silicon (Si), interstitial Ir atom (Ir_i), charge 0, spin 1/2, about Cs symmetry, nucleus: Si with 4 Si at 2.36 to 2.37 Å, 5.95 Å from the atom with the most spin, mean of 2 alike by PBEsol on HSE06 geometries (remark: the isotropic part lacks core polarization) → ²⁹Si isotropic hyperfine coupling constant -9.88 MHz, ²⁹Si dipolar hyperfine coupling T (A∥ = a_iso + 2T) -1.99 MHz